Relaxed structures from a DFT study of N on Si's site next to interstitial C in Si (Fd-3m)

They can include metastable forms and reference structures, such as a clean host or a free molecule. Learned potentials proposed many of the starting structures, and made any amorphous part.

A periodic cell (CNSi215, charge -1), relaxed in HSE06:
217
Lattice="16.3327 0 0 0 0 16.3327 0 -16.3327 0" pbc="T T T"
Si 6.918 -16.243 0.575
Si 3.358 -12.942 0.644
Si 0.663 -15.654 0.682
Si 11.583 -15.654 0.68
Si 8.946 -12.881 0.692
Si 14.285 -12.924 0.681
Si 0.677 -10.203 0.674
Si 6.129 -10.224 0.678
Si 11.594 -10.183 0.683
Si 3.415 -7.479 0.678
Si 8.838 -7.48 0.685
Si 14.289 -7.468 0.685
Si 0.676 -4.772 0.686
Si 6.127 -4.748 0.679
Si 11.542 -4.737 0.691
Si 3.32 -2.075 0.71
Si 14.286 -2.046 0.686
N 5.227 -15.803 0.785
Si 8.72 -1.883 0.892
Si 4.63 -14.519 1.844
Si 15.641 -14.291 2.044
Si 2.032 -11.576 2.033
Si 7.485 -11.611 2.021
Si 12.911 -11.586 2.047
Si 4.773 -8.851 2.036
Si 10.194 -8.857 2.039
Si 15.657 -8.835 2.041
Si 2.087 -6.088 2.043
Si 7.487 -6.109 2.046
Si 12.906 -6.117 2.043
Si 15.638 -3.418 2.047
Si 4.863 -3.29 2.026
Si 10.173 -14.364 2.053
Si 10.195 -3.358 2.061
Si 1.981 -0.708 2.072
Si 12.931 -0.686 2.051
C 7.689 -0.751 2.156
Si 6.097 -13.115 3.218
Si 6.396 -1.825 3.207
Si 8.741 -15.88 3.265
Si 3.349 -15.679 3.416
Si 14.288 -15.655 3.411
Si 11.542 -12.974 3.407
Si 0.675 -12.933 3.402
Si 3.414 -10.23 3.384
Si 8.829 -10.233 3.395
Si 14.288 -10.213 3.4
Si 0.714 -7.473 3.396
Si 6.131 -7.483 3.4
Si 11.557 -7.495 3.403
Si 8.866 -4.759 3.407
Si 14.286 -4.781 3.41
Si 3.474 -4.69 3.388
Si 0.641 -2.06 3.428
Si 11.595 -2.059 3.427
Si 7.481 -14.393 4.65
Si 4.783 -11.676 4.654
Si 7.51 -3.333 4.696
Si 4.854 -0.669 4.661
Si 10.203 -0.695 4.738
Si 2.024 -14.296 4.771
Si 12.932 -14.294 4.773
Si 10.201 -11.586 4.754
Si 15.654 -11.567 4.764
Si 2.063 -8.855 4.755
Si 7.484 -8.859 4.757
Si 12.928 -8.85 4.76
Si 4.778 -6.105 4.754
Si 10.205 -6.132 4.77
Si 15.668 -6.13 4.762
Si 2.059 -3.396 4.758
Si 12.944 -3.417 4.784
Si 15.633 -0.686 4.786
Si 8.823 -12.989 6.05
Si 0.68 -15.661 6.131
Si 6.127 -15.653 6.104
Si 11.553 -15.658 6.109
Si 3.413 -12.942 6.103
Si 14.297 -12.931 6.129
Si 6.116 -10.271 6.061
Si 0.691 -10.206 6.12
Si 11.562 -10.216 6.118
Si 3.418 -7.481 6.113
Si 8.841 -7.491 6.126
Si 14.296 -7.488 6.121
Si 0.697 -4.762 6.123
Si 11.567 -4.771 6.135
Si 6.144 -4.716 6.08
Si 3.469 -2.03 6.062
Si 8.865 -2.045 6.125
Si 14.284 -2.049 6.151
Si 7.484 -11.607 7.443
Si 4.778 -8.873 7.45
Si 4.771 -14.296 7.476
Si 10.187 -14.301 7.465
Si 15.661 -14.294 7.489
Si 2.06 -11.571 7.472
Si 12.926 -11.57 7.483
Si 10.206 -8.851 7.484
Si 15.658 -8.848 7.482
Si 2.054 -6.126 7.485
Si 7.487 -6.1 7.468
Si 12.936 -6.127 7.49
Si 4.778 -3.393 7.472
Si 10.206 -3.408 7.499
Si 15.668 -3.403 7.494
Si 2.085 -0.683 7.456
Si 7.486 -0.683 7.475
Si 12.905 -0.684 7.491
Si 3.418 -15.654 8.847
Si 8.837 -15.655 8.848
Si 14.29 -15.655 8.833
Si 0.699 -12.931 8.843
Si 6.127 -12.936 8.843
Si 11.55 -12.934 8.829
Si 3.414 -10.206 8.839
Si 8.836 -10.223 8.823
Si 14.292 -10.207 8.843
Si 0.684 -7.482 8.844
Si 6.126 -7.486 8.828
Si 11.567 -7.485 8.85
Si 3.417 -4.757 8.842
Si 0.712 -2.039 8.837
Si 8.838 -4.756 8.863
Si 14.294 -4.759 8.853
Si 6.13 -2.036 8.852
Si 11.549 -2.04 8.868
Si 2.057 -14.293 10.213
Si 7.481 -14.294 10.219
Si 12.929 -14.291 10.181
Si 4.772 -11.569 10.209
Si 10.197 -11.568 10.2
Si 15.663 -11.566 10.197
Si 7.486 -8.852 10.206
Si 2.052 -8.841 10.2
Si 12.932 -8.844 10.208
Si 4.78 -6.109 10.215
Si 10.204 -6.121 10.215
Si 15.657 -6.12 10.21
Si 2.064 -3.395 10.217
Si 7.48 -3.39 10.234
Si 12.923 -3.4 10.216
Si 4.772 -0.678 10.225
Si 10.181 -0.68 10.234
Si 15.654 -0.683 10.196
Si 11.588 -15.652 11.55
Si 14.283 -12.922 11.545
Si 6.128 -15.652 11.599
Si 0.675 -15.65 11.561
Si 3.419 -12.929 11.585
Si 8.852 -12.933 11.573
Si 0.686 -10.199 11.561
Si 6.138 -10.229 11.589
Si 11.559 -10.199 11.563
Si 3.413 -7.48 11.564
Si 8.833 -7.467 11.58
Si 14.289 -7.477 11.571
Si 0.691 -4.759 11.568
Si 11.554 -4.752 11.584
Si 6.104 -4.719 11.613
Si 3.421 -2.043 11.595
Si 8.808 -2.019 11.626
Si 14.284 -2.039 11.576
Si 10.26 -14.276 12.9
Si 15.63 -14.288 12.909
Si 2.039 -11.563 12.927
Si 12.939 -11.55 12.916
Si 4.772 -8.846 12.929
Si 10.196 -8.838 12.931
Si 15.662 -8.833 12.927
Si 2.062 -6.111 12.932
Si 12.921 -6.119 12.934
Si 15.649 -3.405 12.928
Si 2.026 -0.685 12.924
Si 12.907 -0.685 12.949
Si 4.77 -14.293 12.967
Si 7.485 -11.615 12.976
Si 7.48 -6.085 12.954
Si 10.189 -3.392 12.957
Si 4.813 -3.3 13.029
Si 7.475 -0.634 13.024
Si 14.285 -15.652 14.287
Si 3.326 -15.612 14.285
Si 8.935 -15.615 14.279
Si 0.626 -12.897 14.266
Si 11.596 -12.914 14.279
Si 3.416 -10.217 14.291
Si 8.85 -10.212 14.298
Si 14.28 -10.176 14.284
Si 0.696 -7.478 14.29
Si 6.126 -7.476 14.294
Si 11.545 -7.463 14.298
Si 14.289 -4.764 14.295
Si 3.421 -4.738 14.284
Si 0.672 -2.044 14.292
Si 11.534 -2.038 14.339
Si 6.165 -13.012 14.387
Si 8.804 -4.695 14.351
Si 6.091 -1.82 14.539
Si 1.961 -14.254 15.621
Si 12.935 -14.287 15.65
Si 10.263 -11.534 15.646
Si 15.625 -11.542 15.648
Si 2.018 -3.425 15.645
Si 7.669 -14.313 15.734
Si 4.769 -11.594 15.656
Si 2.053 -8.847 15.653
Si 7.484 -8.848 15.653
Si 12.929 -8.813 15.652
Si 4.767 -6.109 15.652
Si 10.182 -6.095 15.661
Si 15.656 -6.127 15.654
Si 12.924 -3.405 15.659
Si 10.161 -0.679 15.725
Si 15.641 -0.684 15.652
Si 7.471 -3.286 15.76
Si 4.554 -0.513 15.847

A periodic cell (CNSi215, net moment 1 μB), relaxed in HSE06:
217
Lattice="16.3327 0 0 0 0 16.3327 0 -16.3327 0" pbc="T T T"
Si 11.743 -15.851 0.473
Si 14.088 -1.868 0.515
Si 0.657 -15.658 0.684
Si 6.137 -15.656 0.686
Si 8.948 -13.031 0.705
Si 14.288 -12.955 0.684
Si 3.404 -12.931 0.689
Si 0.681 -10.208 0.688
Si 6.15 -10.225 0.694
Si 11.573 -10.219 0.689
Si 3.383 -7.457 0.693
Si 8.856 -7.473 0.694
Si 14.287 -7.476 0.687
Si 6.141 -4.756 0.693
Si 0.58 -4.665 0.695
Si 3.396 -2.038 0.689
Si 11.581 -4.665 0.768
Si 8.949 -2.03 0.77
N 12.8 -0.802 1.13
Si 10.403 -14.498 2.006
Si 4.772 -14.296 2.043
Si 7.54 -11.623 2.029
Si 12.933 -11.59 2.046
Si 4.771 -8.837 2.043
Si 10.213 -8.85 2.046
Si 15.647 -8.841 2.044
Si 1.984 -6.068 2.032
Si 12.927 -6.106 2.044
Si 4.764 -3.401 2.046
Si 15.474 -3.228 2.009
Si 2.026 -0.678 2.045
Si 7.503 -0.685 2.043
Si 15.573 -14.374 2.068
Si 2.022 -11.59 2.052
Si 7.532 -6.081 2.058
Si 10.412 -3.205 2.296
Si 12.481 -0.693 2.822
Si 8.965 -15.765 3.392
Si 3.401 -15.654 3.4
Si 0.637 -12.974 3.404
Si 6.169 -12.966 3.399
Si 11.607 -12.998 3.396
Si 3.4 -10.211 3.403
Si 8.859 -10.229 3.399
Si 14.29 -10.213 3.4
Si 6.148 -7.467 3.403
Si 11.566 -7.476 3.403
Si 0.643 -7.443 3.4
Si 3.388 -4.756 3.4
Si 8.914 -4.698 3.427
Si 14.185 -4.649 3.395
Si 0.634 -2.019 3.397
Si 6.137 -2.047 3.404
Si 14.27 -15.689 3.605
C 11.493 -2.128 3.604
Si 7.563 -14.353 4.733
Si 10.225 -11.611 4.736
Si 15.592 -6.049 4.74
Si 2.013 -3.393 4.744
Si 12.706 -3.262 4.671
Si 10.342 -0.907 4.679
Si 2.038 -14.298 4.766
Si 4.785 -11.585 4.751
Si 15.649 -11.571 4.768
Si 7.489 -8.862 4.756
Si 2.027 -8.825 4.752
Si 12.927 -8.846 4.755
Si 4.754 -6.127 4.757
Si 10.201 -6.129 4.779
Si 7.482 -3.412 4.78
Si 4.767 -0.685 4.755
Si 12.941 -14.259 4.868
Si 15.689 -0.696 4.863
Si 6.151 -15.663 6.101
Si 11.566 -15.725 6.097
Si 8.858 -12.951 6.113
Si 3.411 -12.931 6.114
Si 0.682 -10.2 6.115
Si 6.127 -10.215 6.122
Si 11.571 -10.226 6.104
Si 3.398 -7.486 6.123
Si 8.839 -7.5 6.123
Si 14.282 -7.464 6.104
Si 0.664 -4.755 6.117
Si 6.113 -4.774 6.124
Si 11.544 -4.739 6.119
Si 8.871 -2.076 6.128
Si 14.217 -2.053 6.101
Si 3.39 -2.041 6.109
Si 0.71 -15.642 6.174
Si 14.307 -12.894 6.182
Si 4.784 -14.297 7.464
Si 10.205 -14.334 7.461
Si 15.666 -14.279 7.514
Si 2.05 -11.563 7.475
Si 7.494 -11.581 7.475
Si 12.927 -11.547 7.509
Si 4.763 -8.851 7.484
Si 10.208 -8.864 7.469
Si 15.649 -8.829 7.466
Si 2.033 -6.119 7.478
Si 7.475 -6.138 7.484
Si 12.925 -6.106 7.466
Si 4.751 -3.405 7.473
Si 10.189 -3.429 7.519
Si 15.611 -3.41 7.463
Si 2.062 -0.685 7.506
Si 7.505 -0.687 7.468
Si 12.93 -0.681 7.509
Si 3.431 -15.653 8.843
Si 8.841 -15.658 8.847
Si 6.128 -12.934 8.84
Si 11.565 -12.947 8.829
Si 3.405 -10.208 8.849
Si 8.849 -10.215 8.842
Si 14.293 -10.18 8.846
Si 0.679 -7.484 8.842
Si 11.564 -7.486 8.821
Si 3.398 -4.763 8.844
Si 14.287 -4.774 8.849
Si 0.664 -2.047 8.829
Si 6.127 -2.048 8.825
Si 14.297 -15.648 8.857
Si 0.699 -12.915 8.856
Si 6.12 -7.492 8.853
Si 8.827 -4.788 8.864
Si 11.562 -2.052 8.854
Si 2.071 -14.284 10.198
Si 7.482 -14.294 10.209
Si 12.93 -14.286 10.204
Si 4.77 -11.571 10.207
Si 10.209 -11.575 10.203
Si 15.661 -11.544 10.199
Si 7.489 -8.853 10.211
Si 2.042 -8.843 10.208
Si 12.927 -8.832 10.204
Si 10.2 -6.151 10.203
Si 4.76 -6.124 10.212
Si 15.651 -6.13 10.212
Si 2.036 -3.402 10.204
Si 7.465 -3.413 10.204
Si 12.927 -3.412 10.207
Si 4.777 -0.686 10.203
Si 10.201 -0.686 10.206
Si 15.659 -0.682 10.204
Si 0.706 -15.649 11.544
Si 14.296 -12.908 11.546
Si 6.12 -15.655 11.572
Si 11.566 -15.652 11.557
Si 3.416 -12.928 11.579
Si 8.844 -12.928 11.567
Si 0.685 -10.198 11.579
Si 6.128 -10.211 11.574
Si 11.567 -10.195 11.569
Si 3.401 -7.484 11.574
Si 8.846 -7.496 11.586
Si 14.289 -7.491 11.575
Si 0.683 -4.767 11.568
Si 6.117 -4.766 11.585
Si 11.563 -4.786 11.551
Si 3.414 -2.044 11.572
Si 8.828 -2.05 11.553
Si 14.292 -2.046 11.558
Si 4.77 -14.292 12.946
Si 10.206 -14.294 12.919
Si 15.684 -14.264 12.876
Si 2.051 -11.562 12.935
Si 7.49 -11.569 12.939
Si 12.936 -11.559 12.921
Si 4.767 -8.846 12.933
Si 15.652 -8.843 12.946
Si 2.043 -6.122 12.939
Si 7.486 -6.126 12.946
Si 12.921 -6.136 12.925
Si 10.186 -3.429 12.889
Si 15.65 -3.405 12.921
Si 2.05 -0.675 12.924
Si 7.474 -0.69 12.922
Si 12.928 -0.683 12.909
Si 10.211 -8.839 12.962
Si 4.774 -3.4 12.961
Si 14.326 -15.623 14.208
Si 11.543 -2.072 14.226
Si 3.402 -15.654 14.304
Si 8.826 -15.651 14.263
Si 0.687 -12.926 14.288
Si 6.137 -12.932 14.309
Si 11.568 -12.926 14.27
Si 3.41 -10.202 14.3
Si 8.853 -10.218 14.312
Si 14.29 -10.211 14.305
Si 0.681 -7.475 14.307
Si 6.123 -7.488 14.303
Si 11.567 -7.456 14.334
Si 3.394 -4.759 14.311
Si 8.852 -4.761 14.306
Si 14.289 -4.78 14.267
Si 0.679 -2.039 14.275
Si 6.158 -2.045 14.333
Si 12.975 -14.282 15.58
Si 12.902 -3.427 15.587
Si 10.175 -0.715 15.574
Si 15.651 -0.642 15.595
Si 2.033 -14.29 15.665
Si 7.506 -14.298 15.663
Si 4.77 -11.567 15.662
Si 10.219 -11.593 15.664
Si 15.656 -11.58 15.664
Si 2.045 -8.841 15.662
Si 7.494 -8.843 15.666
Si 12.929 -8.845 15.666
Si 4.768 -6.117 15.665
Si 10.217 -6.063 15.716
Si 15.641 -6.108 15.659
Si 2.021 -3.388 15.662
Si 7.551 -3.394 15.716
Si 4.768 -0.682 15.665

A periodic cell (CNSi215, charge +1), relaxed in HSE06:
217
Lattice="16.3327 0 0 0 0 16.3327 0 -16.3327 0" pbc="T T T"
Si 11.731 -15.84 0.481
Si 14.103 -1.88 0.481
Si 0.667 -15.656 0.682
Si 6.134 -15.656 0.687
Si 8.943 -13.029 0.69
Si 3.406 -12.928 0.687
Si 14.287 -12.943 0.683
Si 0.682 -10.204 0.687
Si 6.152 -10.227 0.692
Si 11.572 -10.214 0.689
Si 3.383 -7.457 0.692
Si 8.854 -7.472 0.692
Si 14.287 -7.476 0.687
Si 6.138 -4.755 0.692
Si 0.581 -4.667 0.69
Si 3.396 -2.038 0.689
Si 11.58 -4.673 0.763
Si 8.937 -2.03 0.763
N 12.798 -0.813 1.124
Si 10.379 -14.469 2.021
Si 4.772 -14.294 2.043
Si 2.023 -11.587 2.048
Si 7.543 -11.625 2.034
Si 12.935 -11.58 2.046
Si 4.773 -8.837 2.042
Si 10.21 -8.847 2.045
Si 15.648 -8.839 2.043
Si 1.984 -6.067 2.034
Si 12.925 -6.109 2.044
Si 4.763 -3.399 2.045
Si 15.474 -3.232 2.021
Si 2.031 -0.675 2.046
Si 7.501 -0.685 2.044
Si 15.581 -14.361 2.052
Si 7.531 -6.079 2.053
Si 10.401 -3.209 2.272
Si 12.703 -0.906 2.806
Si 8.953 -15.759 3.4
Si 3.403 -15.652 3.402
Si 0.641 -12.969 3.406
Si 6.168 -12.965 3.4
Si 11.597 -12.973 3.398
Si 3.4 -10.21 3.402
Si 8.856 -10.223 3.399
Si 14.291 -10.207 3.402
Si 6.146 -7.464 3.402
Si 11.566 -7.477 3.404
Si 0.644 -7.442 3.4
Si 3.387 -4.753 3.399
Si 8.912 -4.697 3.425
Si 14.183 -4.657 3.4
Si 0.637 -2.013 3.398
Si 6.133 -2.044 3.404
Si 14.281 -15.662 3.609
C 11.506 -2.104 3.581
Si 7.558 -14.346 4.744
Si 10.218 -11.597 4.747
Si 15.596 -6.052 4.744
Si 2.013 -3.392 4.747
Si 12.719 -3.27 4.695
Si 10.34 -0.891 4.695
Si 2.042 -14.294 4.765
Si 4.785 -11.582 4.752
Si 15.649 -11.568 4.765
Si 7.485 -8.858 4.756
Si 2.028 -8.825 4.752
Si 12.927 -8.843 4.757
Si 4.752 -6.125 4.756
Si 10.197 -6.131 4.774
Si 7.479 -3.413 4.774
Si 4.767 -0.683 4.757
Si 12.909 -14.254 4.872
Si 15.689 -0.701 4.872
Si 6.147 -15.661 6.104
Si 11.559 -15.722 6.117
Si 3.411 -12.928 6.115
Si 8.855 -12.944 6.118
Si 0.682 -10.199 6.115
Si 6.125 -10.212 6.122
Si 11.571 -10.219 6.109
Si 3.398 -7.485 6.122
Si 8.836 -7.498 6.124
Si 14.282 -7.463 6.104
Si 0.666 -4.755 6.118
Si 6.111 -4.774 6.124
Si 11.527 -4.741 6.124
Si 8.869 -2.083 6.124
Si 14.221 -2.05 6.117
Si 3.391 -2.039 6.109
Si 0.711 -15.632 6.174
Si 14.31 -12.899 6.174
Si 4.782 -14.294 7.467
Si 10.196 -14.325 7.471
Si 15.665 -14.277 7.516
Si 2.05 -11.56 7.476
Si 7.491 -11.576 7.478
Si 12.925 -11.551 7.503
Si 10.206 -8.859 7.472
Si 4.761 -8.849 7.484
Si 15.649 -8.828 7.467
Si 2.034 -6.119 7.478
Si 7.473 -6.137 7.484
Si 12.928 -6.102 7.464
Si 4.751 -3.404 7.472
Si 10.185 -3.424 7.526
Si 15.618 -3.414 7.471
Si 2.059 -0.685 7.503
Si 7.508 -0.682 7.464
Si 12.93 -0.68 7.519
Si 3.427 -15.65 8.842
Si 6.126 -12.931 8.842
Si 11.566 -12.945 8.832
Si 3.404 -10.206 8.849
Si 8.847 -10.212 8.843
Si 14.293 -10.183 8.842
Si 0.679 -7.484 8.842
Si 11.562 -7.48 8.821
Si 3.398 -4.762 8.843
Si 0.665 -2.044 8.832
Si 6.129 -2.048 8.821
Si 8.838 -15.657 8.852
Si 14.298 -15.645 8.862
Si 0.699 -12.911 8.856
Si 6.119 -7.491 8.853
Si 8.822 -4.788 8.866
Si 14.286 -4.772 8.851
Si 11.56 -2.05 8.86
Si 2.068 -14.282 10.199
Si 7.479 -14.291 10.211
Si 12.93 -14.283 10.207
Si 4.768 -11.568 10.208
Si 10.208 -11.573 10.203
Si 15.661 -11.542 10.199
Si 7.487 -8.851 10.212
Si 2.042 -8.841 10.208
Si 12.926 -8.833 10.198
Si 4.759 -6.123 10.212
Si 10.198 -6.148 10.205
Si 15.651 -6.131 10.211
Si 2.037 -3.402 10.203
Si 7.462 -3.412 10.205
Si 12.926 -3.412 10.209
Si 4.777 -0.684 10.198
Si 10.198 -0.684 10.209
Si 15.66 -0.68 10.207
Si 0.705 -15.646 11.546
Si 14.296 -12.905 11.546
Si 6.117 -15.654 11.571
Si 11.565 -15.65 11.557
Si 3.415 -12.925 11.579
Si 8.844 -12.927 11.566
Si 0.684 -10.195 11.579
Si 6.127 -10.209 11.573
Si 11.567 -10.194 11.568
Si 3.401 -7.483 11.573
Si 8.844 -7.496 11.586
Si 14.289 -7.493 11.57
Si 0.683 -4.767 11.566
Si 6.114 -4.766 11.586
Si 11.561 -4.784 11.553
Si 3.416 -2.043 11.568
Si 8.826 -2.049 11.553
Si 14.293 -2.045 11.557
Si 4.769 -14.29 12.945
Si 10.206 -14.292 12.919
Si 15.682 -14.261 12.879
Si 2.051 -11.559 12.934
Si 7.489 -11.568 12.937
Si 12.937 -11.557 12.921
Si 4.766 -8.844 12.932
Si 15.652 -8.841 12.945
Si 2.042 -6.121 12.937
Si 7.484 -6.126 12.944
Si 12.919 -6.138 12.92
Si 10.184 -3.426 12.89
Si 15.65 -3.404 12.918
Si 2.053 -0.673 12.921
Si 7.472 -0.691 12.92
Si 12.928 -0.682 12.906
Si 10.21 -8.839 12.961
Si 4.771 -3.399 12.961
Si 14.321 -15.622 14.209
Si 11.543 -2.067 14.225
Si 3.403 -15.653 14.303
Si 8.825 -15.652 14.259
Si 0.687 -12.923 14.288
Si 6.136 -12.929 14.306
Si 11.569 -12.926 14.269
Si 3.41 -10.2 14.3
Si 8.851 -10.217 14.311
Si 14.29 -10.207 14.303
Si 0.681 -7.474 14.306
Si 6.122 -7.488 14.302
Si 11.566 -7.457 14.331
Si 3.393 -4.759 14.311
Si 8.85 -4.76 14.303
Si 14.291 -4.785 14.259
Si 0.684 -2.041 14.269
Si 6.154 -2.044 14.331
Si 12.977 -14.278 15.588
Si 12.895 -3.439 15.577
Si 10.171 -0.715 15.578
Si 15.664 -0.633 15.588
Si 2.037 -14.285 15.661
Si 7.501 -14.304 15.658
Si 4.77 -11.565 15.661
Si 10.224 -11.589 15.662
Si 15.658 -11.573 15.661
Si 2.045 -8.84 15.661
Si 7.493 -8.843 15.664
Si 12.929 -8.843 15.664
Si 4.767 -6.117 15.664
Si 10.213 -6.066 15.71
Si 15.639 -6.109 15.658
Si 2.021 -3.386 15.661
Si 7.544 -3.396 15.71
Si 4.767 -0.681 15.664

A periodic cell (CNSi215, net moment 1 μB), relaxed in HSE06:
217
Lattice="16.3327 0 0 0 0 16.3327 0 -16.3327 0" pbc="T T T"
Si 3.347 -12.932 0.641
Si 6.907 -16.102 0.692
Si 0.66 -15.654 0.682
Si 11.594 -15.653 0.68
Si 8.947 -12.894 0.695
Si 14.289 -12.924 0.68
Si 0.676 -10.2 0.674
Si 6.129 -10.224 0.677
Si 11.59 -10.188 0.683
Si 3.416 -7.482 0.681
Si 8.84 -7.483 0.684
Si 14.287 -7.473 0.685
Si 0.674 -4.776 0.689
Si 6.128 -4.747 0.684
Si 11.552 -4.745 0.686
Si 3.325 -2.075 0.713
Si 14.29 -2.049 0.685
N 5.215 -15.783 0.801
Si 8.764 -1.908 0.906
Si 4.599 -14.495 1.867
Si 15.642 -14.29 2.045
Si 2.027 -11.571 2.038
Si 7.481 -11.616 2.018
Si 12.913 -11.586 2.046
Si 4.774 -8.854 2.037
Si 10.193 -8.86 2.039
Si 15.656 -8.836 2.043
Si 2.085 -6.092 2.044
Si 7.488 -6.113 2.045
Si 12.909 -6.123 2.047
Si 15.637 -3.422 2.049
Si 4.854 -3.301 2.029
Si 10.185 -14.366 2.052
Si 10.212 -3.379 2.075
C 7.688 -0.757 2.127
Si 1.978 -0.707 2.071
Si 12.938 -0.688 2.051
Si 6.093 -13.109 3.227
Si 6.38 -1.838 3.204
Si 8.756 -15.877 3.261
Si 3.339 -15.681 3.426
Si 14.291 -15.656 3.411
Si 11.547 -12.972 3.409
Si 0.673 -12.932 3.404
Si 3.413 -10.229 3.387
Si 8.829 -10.237 3.392
Si 14.288 -10.214 3.401
Si 0.713 -7.476 3.399
Si 6.131 -7.486 3.4
Si 11.557 -7.499 3.403
Si 8.864 -4.768 3.411
Si 14.288 -4.785 3.411
Si 3.468 -4.699 3.393
Si 0.641 -2.064 3.428
Si 11.604 -2.061 3.428
Si 7.479 -14.398 4.647
Si 4.779 -11.67 4.664
Si 7.511 -3.336 4.696
Si 4.852 -0.669 4.663
Si 10.203 -0.706 4.737
Si 2.018 -14.293 4.779
Si 12.933 -14.296 4.773
Si 10.201 -11.586 4.754
Si 15.653 -11.567 4.766
Si 2.063 -8.856 4.758
Si 7.484 -8.862 4.755
Si 12.928 -8.852 4.762
Si 4.777 -6.109 4.755
Si 10.208 -6.137 4.773
Si 15.67 -6.133 4.765
Si 2.057 -3.398 4.76
Si 12.948 -3.423 4.787
Si 15.636 -0.687 4.785
Si 8.824 -12.99 6.048
Si 0.677 -15.662 6.135
Si 6.128 -15.655 6.105
Si 11.55 -15.658 6.105
Si 3.411 -12.942 6.107
Si 14.296 -12.931 6.129
Si 6.117 -10.266 6.066
Si 0.69 -10.207 6.121
Si 11.563 -10.217 6.118
Si 3.417 -7.482 6.116
Si 8.841 -7.496 6.126
Si 14.296 -7.49 6.122
Si 0.697 -4.764 6.125
Si 11.568 -4.775 6.137
Si 6.142 -4.718 6.079
Si 14.288 -2.05 6.15
Si 3.467 -2.033 6.062
Si 8.863 -2.049 6.128
Si 7.485 -11.607 7.441
Si 4.772 -14.296 7.475
Si 10.188 -14.301 7.462
Si 15.659 -14.294 7.49
Si 2.059 -11.569 7.474
Si 12.927 -11.571 7.483
Si 4.778 -8.867 7.456
Si 10.207 -8.852 7.485
Si 15.658 -8.849 7.483
Si 2.055 -6.127 7.487
Si 7.488 -6.102 7.466
Si 12.937 -6.13 7.491
Si 4.778 -3.394 7.471
Si 10.208 -3.411 7.498
Si 15.67 -3.404 7.495
Si 2.085 -0.683 7.455
Si 7.488 -0.684 7.475
Si 12.906 -0.686 7.485
Si 3.417 -15.654 8.844
Si 8.839 -15.655 8.845
Si 14.288 -15.656 8.83
Si 0.698 -12.93 8.842
Si 6.128 -12.935 8.84
Si 11.551 -12.934 8.828
Si 3.413 -10.205 8.84
Si 8.836 -10.223 8.824
Si 14.292 -10.208 8.842
Si 0.685 -7.483 8.844
Si 6.127 -7.479 8.836
Si 11.568 -7.487 8.85
Si 3.417 -4.756 8.842
Si 0.713 -2.039 8.838
Si 6.13 -2.037 8.849
Si 8.84 -4.761 8.86
Si 14.296 -4.761 8.852
Si 11.554 -2.042 8.863
Si 2.056 -14.292 10.209
Si 7.485 -14.293 10.212
Si 12.931 -14.29 10.179
Si 4.772 -11.569 10.206
Si 10.199 -11.568 10.199
Si 15.663 -11.565 10.197
Si 7.487 -8.85 10.21
Si 2.052 -8.84 10.201
Si 12.933 -8.845 10.207
Si 4.778 -6.1 10.224
Si 10.206 -6.123 10.214
Si 15.658 -6.122 10.21
Si 2.064 -3.397 10.217
Si 7.483 -3.391 10.228
Si 12.926 -3.401 10.214
Si 4.773 -0.677 10.218
Si 10.189 -0.679 10.225
Si 15.654 -0.683 10.194
Si 11.593 -15.656 11.545
Si 14.283 -12.922 11.543
Si 0.673 -15.647 11.558
Si 6.13 -15.649 11.588
Si 3.416 -12.927 11.578
Si 8.852 -12.934 11.57
Si 0.687 -10.199 11.56
Si 6.137 -10.228 11.589
Si 11.56 -10.2 11.561
Si 3.414 -7.48 11.566
Si 8.835 -7.465 11.584
Si 14.291 -7.48 11.57
Si 0.691 -4.76 11.568
Si 11.559 -4.756 11.58
Si 6.114 -4.71 11.622
Si 3.416 -2.031 11.591
Si 8.821 -2.025 11.61
Si 14.287 -2.041 11.574
Si 10.267 -14.276 12.893
Si 15.63 -14.287 12.906
Si 2.04 -11.563 12.925
Si 12.94 -11.551 12.914
Si 4.773 -8.846 12.929
Si 10.198 -8.839 12.93
Si 15.663 -8.834 12.927
Si 2.06 -6.113 12.93
Si 12.924 -6.122 12.933
Si 15.651 -3.406 12.927
Si 2.022 -0.682 12.925
Si 12.913 -0.685 12.946
Si 4.768 -14.294 12.954
Si 7.489 -11.613 12.973
Si 7.483 -6.081 12.964
Si 10.197 -3.392 12.95
Si 4.789 -3.302 13.03
Si 7.48 -0.643 12.997
Si 14.289 -15.652 14.284
Si 3.331 -15.607 14.281
Si 8.953 -15.641 14.258
Si 0.628 -12.899 14.263
Si 11.598 -12.916 14.278
Si 3.416 -10.217 14.289
Si 8.85 -10.212 14.296
Si 14.282 -10.179 14.283
Si 0.698 -7.48 14.291
Si 6.128 -7.478 14.295
Si 11.548 -7.466 14.296
Si 14.293 -4.768 14.293
Si 3.414 -4.744 14.297
Si 0.671 -2.044 14.292
Si 11.545 -2.045 14.332
Si 6.152 -13.01 14.373
Si 8.818 -4.687 14.352
Si 6.091 -1.847 14.497
Si 1.96 -14.257 15.621
Si 12.941 -14.286 15.647
Si 10.258 -11.54 15.641
Si 15.628 -11.544 15.648
Si 7.689 -14.313 15.688
Si 4.768 -11.593 15.657
Si 2.056 -8.848 15.653
Si 7.485 -8.849 15.653
Si 12.927 -8.819 15.651
Si 4.77 -6.113 15.655
Si 10.185 -6.099 15.662
Si 15.656 -6.13 15.654
Si 2.014 -3.424 15.65
Si 12.932 -3.409 15.657
Si 10.181 -0.684 15.724
Si 15.641 -0.684 15.651
Si 7.476 -3.285 15.764
Si 4.557 -0.507 15.85
